Computed values

Q: What does r²SCAN+rVV10 give for a surface Al atom (bonded to F and 3 O, and to N of the adsorbate; 1.6 Å below the adsorbate-free surface's top heavy atom) beside intact adsorbed SiH(NMe2)3 on F-terminated amorphous Al₂O₃ (7.2 F nm⁻²) (coverage 0.90 × 10¹⁴ cm⁻²) (remark: one small patch, and a learned potential made the glass; the surface is metastable, as it has a lower form)?
A: The bond length d(Al-F) is 1.83 Å, the shortest Al–O bond is 1.83 Å, the length of the longest aluminum–oxygen bond is 1.94 Å and the Al–N bond length to the adsorbate is 2.02 Å.